Crystal  Space group  Method  Remark  E$_{form}$ [eV atom⁻¹]
rhombohedral Sn$_{3}$Si$_{5}$Ge$_{8}$  R3m, #160  r2SCAN meta-GGA  -  0.08
hexagonal FeAl$_{2}$Si  P6$_{3}$/mmc, #194  DFT (PBEsol)  -  -0.41
Mg5ScPd3Zn3  Imm2  DFT (PBEsol)  -  -0.43
Ti2ZrMoN4  P-6m2  PET-OMAD-S (machine-learned potential)  -  -1.39
tetragonal HfPd$_{2}$Ag  P4/mmm, #123  PET-OMat-S (machine-learned potential)  -  -0.45
KBaBO3  C2/m  DFT (PBEsol)  -  -2.53
hexagonal MgYZn$_{4}$  P6/mmm, #191  AM05  -  -0.29
hexagonal KZnP  P6$_{3}$/mmc, #194  WC  -  -0.46
orthorhombic RbZnI$_{3}$  Cmc2$_{1}$, #36  r2SCAN meta-GGA  -  -1.26
La2Cu  R-3m  r2SCAN meta-GGA  -  0.07
tetragonal Ag$_{2}$HOCl  P4mm, #99  optB88-vdW  -  -0.61
MgCdTe2  Amm2  SOGGA  -  -0.49
monoclinic HfTiSe$_{2}$Te$_{2}$  Pm, #6  optB88-vdW  -  -1.11
VW3CN3  Amm2  r2SCAN meta-GGA  -  -0.51
rhombohedral Y$_{3}$Ge$_{2}$  R$\bar{3}$m, #166  HSE06+D3(BJ)  -  -0.60
cubic AgCuSb  F$\bar{4}$3m, #216  LAK  -  0.05
orthorhombic Ru$_{2}$CuAl$_{3}$  Cmmm, #65  HSE06 hybrid DFT  doubtful: it includes the strain energy of another functional's geometry  -0.77
cubic Hf$_{3}$MoC$_{4}$  Pm$\bar{3}$m, #221  DFT-LDA  -  -0.78
trigonal Ti$_{2}$Zr$_{3}$WC$_{3}$  P3m1, #156  DFT-LDA  -  -0.50
TaTiC  Pmmn  r2SCAN meta-GGA  -  -0.68
tetragonal CoAuNi  I4mm, #107  DFT (PBEsol)  -  0.14
trigonal BaHfV$_{2}$O$_{8}$  P$\bar{3}$m1, #164  r2SCAN meta-GGA  -  -3.10
Co4Ni5PtCu2  I4/mmm  DFT (PBEsol)  -  -0.01
tetragonal Cu$_{4}$SnTe$_{4}$  I$\bar{4}$2m, #121  r2SCAN meta-GGA  -  0.00
tetragonal Mn$_{3}$CoSn$_{8}$  P422, #89  DFT (PBEsol)  doubtful  -0.05
orthorhombic WMo$_{3}$N$_{4}$  Pmm2, #25  mBEEF  doubtful: it includes the strain energy of another functional's geometry  -0.20
rhombohedral Al$_{2}$BiSe  R$\bar{3}$m, #166  RPA@r2SCAN  doubtful: it includes the strain energy of another functional's geometry  -0.18
tetragonal ScNb$_{2}$Si  P4/mmm, #123  r2SCAN meta-GGA  -  -0.29
monoclinic YScAg$_{4}$  C2/m, #12  SevenNet-0 (machine-learned potential)  -  -0.31
SnSi3  Cm  HSE06 hybrid DFT  -  0.11
orthorhombic Ca$_{2}$Zn$_{4}$Si$_{3}$Ge  Amm2, #38  PET-MAD-S 1.6 (machine-learned potential)  -  -0.35
hexagonal Mg$_{4}$IrRhSn$_{2}$  P$\bar{6}$m2, #187  HSE06 hybrid DFT  doubtful: it includes the strain energy of another functional's geometry  -0.53